We ran GGA-PBE on the (11-20) surface of HfTiVN3 in P3m1 (7.7 Å film) (remark: doubtful) and found that its DOS within ~0.2 eV of EF is 0.630 states/eV per atom.